First-principles data

crystal  space group  system  experimental value  theory  remark  result
CdZn3F8  C2/m, no. 12  -  -  PBEsol  -  V/N 12.5 A^3/atom
KLiTa2O6  R3, no. 146  -  -  CHGNet 0.3.0 (machine-learned potential)  -  V/N 12.9 A^3/atom
KLiNb2O6  R3m, no. 160  -0.8% (0001) biaxial strain  -  PBEsol  doubtful  orientationally averaged effective hole mass (harmonic average) 2.043 m0
rock-salt CaS  Fm-3m, no. 225  -1.2% (111) biaxial strain  unstrained CaS (Fm-3m): band gap = 4.4 eV  HSE06  -  computed energy band gap 3.38 eV
Cd4S3Te  Amm2, no. 38  +3% (010) biaxial strain  -  PBE  -  effective mass of electrons 0.08 m0
GaBN2  R3m  at 10 GPa  -  r2SCAN  -  V/N 8.3 A^3/atom
Sc3In2N5  Immm, no. 71  -  -  PET-OMat-S (machine-learned potential)  -  bulk modulus K 179 GPa
Ni4AgZn5  P4/mmm  +1.5% uniaxial strain along [110], other dimensions held  -  LDA  -  computed energy band gap 0.00 eV